DFT results

Na₂LiN₃C₃O₃ in Cm | MACE-MPA-0 (machine-learned potential) (remark: doubtful: the cell and its end members may not have kept one structure) | energy of mixing from NaNCO and LiNCO in the R3m structure: -1.949 meV/atom